DFT-r2SCAN gives a-HfO$_2$-SrO (26 mol% SrO, balance HfO$_2$) (remark: a learned potential made the glass) an ε$_s$ of 16.078.
DFT-r2SCAN gives a-SiO$_2$-Al$_2$O$_3$-GeO$_2$ (18.3 mol% Al$_2$O$_3$ and 8.3 mol% GeO$_2$, balance SiO$_2$) (remark: a learned potential made the glass) an ε$_s$ of 5.003.